Computed values

1. FeNi (space group R-3m): EAM (force field) energy relative to the CsCl type structure 109.4 meV/atom
2. gallium bismuthide (space group R-3m): PET-MAD-S 1.6 (machine-learned potential) energy relative to the CsCl type structure 23.72 meV/atom